We ran r2SCAN+rVV10 on the (11-2) face of monoclinic Ca$_4$In$_3$Ge$_4$ (calcium indium germanide) (C2/m, monoclinic) and found that its surface energy per unit area is 0.76 J m-2.

We ran r²SCAN on Na2InAlS4 (I-4) and found that its ΔH$_f$ is -1.25 eV/atom.

We ran r2SCAN with the coupling to phonons on Ga₃Pd₂Pr (P6/mmm) and found that its electronic heat capacity coefficient calculated with r2SCAN, after any correction for spin-orbit interaction is 7.77 mJ/(mol K²).

We ran r²SCAN on antiperovskite Co$_3$SnC (Pm-3m, cubic) and found that its V/N is 11.2 Å³/atom.